{"compound": "ZrAuAg2", "space_group": "Pmm2", "method": "MS2", "cell volume per atom [A^3/atom]": 18.2}
{"compound": "LaAsO4", "space_group": "I41/a", "method": "PBEsol0", "cell volume per atom [A^3/atom]": 12.9}